crystal, case, functional, remark, Δμ_spin of the ferromagnetic slab (coated − uncoated) [μB per molecule]
clean Ni(111) single-crystal surface, "ordered monolayer of the phosphonic acid C12H27O3P (R-PO(OH)2 → RPO3H* + ½ H2, R = dodecyl), 4.81 molecules per nm², 1 per cell", rev-vdW-DF2, not checked against measurements; uncertain by about 0.2 μB, 0.2
bare Co(0001), "ordered monolayer of the carboxylic acid C11H5F17O2 (R-COOH → RCOO* + ½ H2, R = 1H,1H,2H,2H-perfluorodecyl), 3.17 molecules per nm², 1 per cell", BEEF-vdW on rev-vdW-DF2 geometries, not checked against measurements; uncertain by about 0.2 μB, 0.0